Simulation summary

With r²SCAN+U, we obtain for the Al4Mo2O9(11-23) surface (space group P-3c1, trigonal) a surface energy of 1.95 J/m2.

With DFT (r2SCAN), we obtain for the ZrV17B36(0001) surface (space group P6/mmm, hexagonal) a surface energy of 3.06 J/m2.

Calculations on the Mn2HfO6(11-22) surface (space group P-31m, trigonal) with DFT (r2SCAN) yield a surface energy of 1.55 J/m2.

Calculations on the (001) surface of CaCdBe(SO4)F4 (space group Pmma) with DFT (r2SCAN) yield a surface energy of 0.52 J/m2.

Calculations on the C15 HfW2(210) surface (space group Fd-3m, cubic) with DFT (r2SCAN) yield a surface energy of 3.42 J/m2.

Calculations on the Tl2GeO3(11-1) surface (space group C2/c, monoclinic) with DFT (r2SCAN) yield a surface energy of 0.22 J/m2.

With DFT (r2SCAN), we obtain for the (151) surface of Nd3Ni2In2Sn5 (space group Cmmm) (no spin) a surface energy of 0.80 J/m2.

With r²SCAN+rVV10, we obtain for the W3Te2Se4(001) surface (space group Cm, monoclinic) a surface energy of 0.18 J/m2.

Calculations on the Cs2Rb2PdTe2Cl2(031) surface (space group Cmcm, orthorhombic) with r²SCAN+rVV10 yield a surface energy of 0.37 J/m2.

Calculations on the Sr3PbGa2Ta2O12(3-1-21) surface (space group R-3, rhombohedral) with DFT (r2SCAN) yield a surface energy of 1.33 J/m2.

With r²SCAN+rVV10, we obtain for the K2Br(10-15) surface (space group P6_3/mmc, hexagonal) a surface energy of 0.21 J/m2.

With DFT (r2SCAN), we obtain for the KNi2P4(211) surface (space group I4/mmm, tetragonal) (treated as non-magnetic) a surface energy of 0.66 J/m2.

Calculations on the K2Hf3Pd9As3P4(100) surface (space group P2_1/m, monoclinic) (different surface termination) with r²SCAN+rVV10 yield a surface energy of 0.90 J/m2.

Experiment gives Zr (α (hcp), P63/mmc) a mean surface energy of 1.9 J/m². Calculations on the (21-30) surface of α-Zr (space group P63/mmc) with DFT (r2SCAN) yield a surface energy of 1.81 J/m2.

With DFT (r2SCAN), we obtain for the Sr2GeVO6(114) surface (space group I4/mmm, tetragonal) a surface energy of 1.05 J/m2.

With DFT (r2SCAN), we obtain for the AlSb(110) surface (space group F-43m, cubic) a surface energy of 0.65 J/m2.

With DFT (r2SCAN), we obtain for the CoSn2(100) surface (space group I4/mcm, tetragonal) a surface energy of 0.83 J/m2.

With DFT (r2SCAN), we obtain for the BiScS3(11-26) surface (space group R3c, rhombohedral) a surface energy of 0.56 J/m2.

Calculations on the KTl3Cr2V2Cl10F2(150) surface (space group P1, triclinic) with DFT (r2SCAN) (remark: may be polar) yield a surface energy of 0.43 J/m2.

With DFT (r2SCAN), we obtain for the Y7Ga16Sb(213) surface (space group Amm2, orthorhombic) a surface energy of 1.06 J/m2.

Calculations on the (110) surface of In3Al5O12 (space group Ia-3d) with DFT (r2SCAN) yield a surface energy of 2.07 J/m2.

Calculations on the double perovskite LiBa2OsO6(331) surface with DFT (r2SCAN) yield a surface energy of 0.72 J/m2.

With r²SCAN+rVV10, we obtain for the RbAgF4(100) surface (space group I4/mcm, tetragonal) a surface energy of 0.27 J/m2.

Calculations on the Ba3BiN(210) surface (space group Pm-3m, cubic) with DFT (r2SCAN) (remark: perhaps lowered by a distortion) yield a surface energy of 0.51 J/m2.

Calculations on the RbBa2Pt8(111) surface (space group Cm, monoclinic) with DFT (r2SCAN) yield a surface energy of 1.03 J/m2.

With DFT (r2SCAN), we obtain for the (20-1) surface of Ca3(PO4)2 (space group P21/c) a surface energy of 0.62 J/m2.

With r²SCAN+rVV10, we obtain for the (10-11) surface of Rb2Na (space group P63/mmc) a surface energy of 0.09 J/m2.

Calculations on the (001) surface of V3O7 (space group C2) with DFT (r2SCAN) (remark: perhaps lowered by a distortion) yield a surface energy of 0.54 J/m2.

With r²SCAN+U, we obtain for the Cu3Ge2Nb2O12(011) surface (space group P1, triclinic) (remark: may be polar) a surface energy of 0.99 J/m2.

Calculations on the NaSnP(0001) surface (space group R3m, rhombohedral) with r²SCAN+rVV10 (remark: may be polar) yield a surface energy of 0.52 J/m2.

With DFT (r2SCAN), we obtain for the HfGeO4(110) surface (space group I4_1md, tetragonal) a surface energy of 1.08 J/m2.

Calculations on the Ca3BeV12O32(001) surface (space group P1, triclinic) with DFT (r2SCAN) (remark: perhaps lowered by a distortion) yield a surface energy of 0.45 J/m2.